When F substituting for Te (F_Te) in ordered Mg0.5Zn0.5Te0.5Se0.5 in R3m (defect formation energy minimized over growth conditions) is calculated with r2SCAN+rVV10 with HSE06 band edges, the formation energy with Fermi level at valence band top (charge +1) is 1.28 eV and the formation energy with Fermi level at valence band top (charge -1) is 4.33 eV.
When Eu substituting for Zn (Eu_Zn) in Mg2ZnP2 in P3m1 (defect formation energy minimized over growth conditions) is calculated with r2SCAN with HSE06 band edges, the formation energy with Fermi level at valence band top (charge +2) is 2.43 eV, the formation energy with Fermi level at valence band top (charge +1) is 1.73 eV, the formation energy with Fermi level at valence band top (charge 0) is 2.24 eV and the formation energy with Fermi level at valence band top (charge -1) is 3.89 eV.
We ran r²SCAN on a dilute Sn solute in Yb3Pd in Pnma (remark: it replaces Pd) and found that its heat of solution at saturation is 0.90 eV and its change of volume is 16.2 Å³ per solute atom.
We ran r2SCAN with HSE06 band edges on a N-on-Ge antisite (N_Ge) in beta-Ge3N4 in P6_3/m and found that its unpaired electrons (charge +1) is 0.00, its unpaired electrons (charge 0) is 1, its unpaired electrons (charge -1) is 0.00 and its unpaired electrons (charge -2) is 1.
When PtI2 in P21/c is calculated with HSE, the theoretical layer band gap is 2.55 eV.
When Se substituting for As (Se_As) in InAs (defect formation energy minimized over growth conditions) is calculated with r2SCAN+rVV10 with HSE06 band edges (remark: further charges may be stable), the formation energy with Fermi level at valence band top (charge +1) is -0.48 eV and the formation energy with Fermi level at valence band top (charge 0) is -0.05 eV.
We ran r2SCAN with HSE06 band edges on Nd on Ga's site in GaAl3O6 in P-1 (in the growth that favours it most) and found that its formation energy with Fermi level in mid gap is 3.39 eV.
When F on S's site in PtP2S6 in C2 (site 4c at 0.24 -0.0 0.76) is calculated with r2SCAN+rVV10 with HSE06 band edges, the emission width at 300 K (electron capture at charge +1) is 0.24 eV.
We ran r2SCAN+rVV10 on a neutral Se vacancy in rock-salt SnSe in Fm-3m (Se-rich) and found that its formation energy is 2.15 eV.
When a neutral vacant Nd site (Va_Nd) in Nd2O2Se in P-3m1 (in the neodymium-rich limit) is calculated with r²SCAN, the unrelaxed formation energy is 12.78 eV and the change of net moment without 4f moments is 1 μB.
When a Zn4P6N12Te(110) slab in I-43m (outermost layer half a layer of P, subsurface 2 N) is calculated with r²SCAN, the outer atoms move out from slab middle (P) is 0.04 Å.
When an ordered In0.125Al0.875N(001) slab in Cm (outermost layer Al2N, subsurface N, from the bulk band edges) is calculated with r²SCAN, the ionization potential is 6.27 eV.
We ran r²SCAN on the (001) surface of Ta4MoC4 in I4/m (ending in Ta4MoC4 over Ta4MoC4) and found that its tensile surface stress averaged over directions is 3.5 N/m.
We ran HSE on the (011) surface of Li2Mn(SO4)2 in P21/c (ending in O over Li, O, S and O, from the bulk band edges) and found that its electron affinity is 1.63 eV.
We ran r2SCAN+rVV10 on Sr2IBr3 in R-3m and found that its nearest neighbours (Sr–Br) is 3.05 Å and its nearest neighbours (Sr–I) is 3.27 Å.
When the (001) surface of Ba2LaCu2CoO7 in Pmmm (ending in Cu over 2 O) is calculated with r²SCAN, the work function is 5.86 eV.
When a SrCa2Bi2(0001) slab in P-3m1 (outermost layer Ca, subsurface Bi, from the bulk band edges) is calculated with r2SCAN+rVV10, the electron affinity is 1.73 eV.
We ran r²SCAN on a ScInO3(121) slab in Pnma (outermost layer O, subsurface 3 O, from the bulk band edges) and found that its ionization potential is 6.73 eV.
When interstitial Ga (Ga_i) diffusion in InP (charge state +3) is calculated with HSE, the migration barrier (in all three dimensions) is 1.46 eV.
When a Sr6GaN5(10-11) slab in P6_3/mcm (outermost layer half a layer of GaN, subsurface Sr, from the bulk band edges) is calculated with HSE, the electron affinity is 1.77 eV.
When a complex of Nb substituting for Hf and Mg substituting for Hf (Nb_Hf–Mg_Hf) in monoclinic HfO2 in P2_1/c is calculated with HSE (remark: the host may rearrange around Mg_Hf–Nb_Hf(+1)), the metastable transition level above valence band (+1/0) is 1.41 eV and the metastable transition level below conduction band (+1/0) is 4.27 eV.
We ran r2SCAN with HSE06 band edges on O on F's site in BaGa(BO3)F2 in P63/m and found that its transition level above valence band (+2/+1) is 0.39 eV, its transition level below conduction band (+2/+1) is 6.82 eV, its transition level above valence band (+1/0) is 1.63 eV, its transition level below conduction band (+1/0) is 5.58 eV, its transition level above valence band (0/-1) is 2.69 eV and its transition level below conduction band (0/-1) is 4.52 eV.
We ran HSE on interstitial Fe (Fe_i) diffusion in WSe2 in P6_3/mmc (bulk 2H, charge state 0, unpaired electrons: 2) and found that its migration barrier (within the (0 0 1) plane) is 0.51 eV.
When a H interstitial defect (H_i) in Er3CuSnS7 in P6_3 is calculated with r2SCAN with HSE06 band edges (remark: 4f levels left out), the transition level above valence band (+1/-1) is 1.84 eV and the transition level below conduction band (+1/-1) is 0.65 eV.
When a vacant Cs site (Va_Cs) in CsCa(N3)3·H2O in P-1 (Δμ from equilibrium with the host's decomposition products) is calculated with r2SCAN with HSE06 band edges (remark: further charges may be stable), the formation energy with Fermi level in mid gap is 2.20 eV.
When the (010) surface of orpiment (As2S3) in P21/c (ending in S over S and As, from the bulk band edges) is calculated with HSE, the ionization potential is 6.33 eV.
When Li substituting for Mg (Li_Mg) in Er2MgSe4 in Fd-3m is calculated with HSE (remark: further charges may be stable; 4f levels left out), the transition level above valence band (0/-1) is 0.09 eV and the transition level below conduction band (0/-1) is 2.10 eV.
We ran r2SCAN+rVV10 on a configurationally random alloy of Mo0.75Zr0.25Se2 in R3m and found that its formation energy is -0.85 eV per atom.
We ran HSE on O migration by the interstitial mechanism in AlN (wurtzite, charge -2) (remark: this method missed its lab check) and found that its migration barrier (within the (0 0 1) plane) is 1.18 eV.
When a neutral vacant Ag site (Va_Ag) in NASICON-type AgSn2(PO4)3 (in the silver-rich limit) is calculated with r²SCAN, the formation energy is 1.09 eV.
We ran r2SCAN+rVV10 on a RbFeS2(010) slab in Immm (outermost layer S, subsurface Rb2Fe2S2) and found that its filled surface states above valence top is 0.26 eV, its empty surface states below conduction bottom is 0.12 eV and its tensile surface stress averaged over directions is -0.3 N/m.
We ran r2SCAN with HSE06 band edges on Al substituting for Ge (Al_Ge) in Cu2CdGeTe2S2 in C2 (defect formation energy minimized over growth conditions) and found that its formation energy with Fermi level at valence band top (charge 0) is 1.25 eV and its formation energy with Fermi level at valence band top (charge -1) is 1.29 eV.